Crystal; Case; Theory; Remark; Solution energy (taking up corundum and giving off rutile GeO2) [eV per Al]; Size of the change in the vacuum-level discontinuity caused by doping [eV]
freestanding (110)-oriented rutile GeO2 (P42/mnm) film 6 cation layers thick; 2×1 cell, bare, doped with 2 Al for Ge and 1 O vacancy per 36 Å² cell, dopants in the middle layers; r2SCAN+rVV10; not checked against measurements; 0.790; 0.05